Simulation summary

Calculations on hexagonal Na3Bi2(PO4)3 [P63/m] with HSEsol yield a computed band gap E_g of 4.95 eV.
Calculations on orthorhombic SrCuO2I [Cmcm] with HSE06 yield a magnetization M of 0.00 μB per atom.
Calculations on CsMnFeS3 [C2221] with r²SCAN yield a magnetization M of 0.00 μB per atom.
With r2SCAN+U, we obtain for orthorhombic Li2NiMnO4 [Imma] a density of 4.62 g cm⁻³ and an energy relative to competing phases of 37 meV/atom.
Calculations on tetragonal MgZr2Si2 [P4/mbm] with r²SCAN yield a magnetization M of 0.00 μB per atom.
With r²SCAN, we obtain for hexagonal BaRh3Pb5 [P6/mmm] a magnetization M of 0.00 μB per atom.
With r2SCAN+rVV10, we obtain for La2SnTe4 [I-42d] a magnetization M of 0.00 μB per atom.
With PBE, we obtain for orthorhombic La2Os2Ir3B4 [Fmmm] a magnetization M of 0.00 μB per atom.
With r2SCAN+rVV10, we obtain for Li2Mn3Te4 [C2/m] a max. atomic moment of 4.27 μ_B, a net magnetization of 0.00 T and an E(lowest non-FM order) − E(FM) of -187 meV per magnetic atom.
Calculations on Li2WO4-IV with PBEsol yield a density of 6.19 g cm⁻³.
With r²SCAN, we obtain for La5PtSi4 [Cmcm] an enthalpy of formation of -0.89 eV/atom.
With r²SCAN, we obtain for Be2GaPTe2 [P63mc] a modulus of rigidity of 46 GPa and a Young's modulus (Y) of 113 GPa.
Calculations on NaC4N3 [P-1] with r2SCAN, of the electrons alone yield a refractive index of 1.548 and a birefringence Δn of 0.260.
Calculations on orthorhombic NaScHfO4 [Amm2] with r²SCAN yield a volume per atom of 12.1 Å^3/atom.
Calculations on TaIBr4 [C2/m] with r2SCAN+D4 yield a volume per atom of 34.4 Å^3/atom.
Calculations on triclinic N2S4O4 [P1] with HSE06 yield a computed direct gap E_g^dir of 2.34 eV.